Q: What does PBEsol on HSE06 geometries give for V_Zn–Li_Zn in B4 ZnO (charge -2, spin 1/2, about C1 symmetry, nucleus: Zn with 4 O at 1.94 to 1.99 Å, 3.48 Å from the atom with the most spin)?
A: The quadrupole coupling eQVzz/h of ⁶⁷Zn is -6.83 MHz and the net spin on the atom (in its Voronoi cell) is 0.001 electrons.

Q: What does hybrid DFT (HSE06) give for Au_Ga in InGaZnO4 (P2/m) (Ga and Zn ordered in rows, charge +1, spin 1/2, about Cs symmetry, nucleus: Zn with 4 O at 1.95 to 2.00 Å, 2.0 Å from the atom with the most spin, mean of 2 alike) (remark: the sign means little, as η is near 1)?
A: The quadrupole coupling eQVzz/h of ⁶⁷Zn is 9.62 MHz and the field-gradient asymmetry η is 0.92.

Task: estimate the DD-PBE0 on HSE06 geometries result for In on Si's site next to Zn on Si's site in diamond cubic Si (Fd-3m) (charge 0, spin 1/2, about Cs symmetry, nucleus: Zn with 3 Si at 2.32 to 2.38 Å and 1 In at 2.89 Å, part of the defect, 2.38 Å from the atom with the most spin) (remark: the cell is far too small for this state).
Answer: quadrupole coupling eQVzz/h of ⁶⁷Zn 58.3 MHz and net spin on the atom (in its Voronoi cell) 0.066 electrons